Calculated properties

- SiCH3 adsorbed on Si-terminated C54-TiSi2(111): rev-vdW-DF2 shortest bond from adsorbate Si to surface Si 2.37 Å, shortest Si-Ti distance (adsorbate Si, surface Ti) 2.60 Å, carbon–hydrogen bond length in the adsorbate 1.10 Å, carbon–silicon bond length in the adsorbate 1.89 Å
- SiBr2 adsorbed on Si-terminated tetragonal MoSi2(112): rev-vdW-DF2 shortest bond from adsorbate Si to surface Si 2.28 Å, shortest Si-Mo distance (adsorbate Si, surface Mo) 2.54 Å, maximum Br-Si bond length within the adsorbate 2.27 Å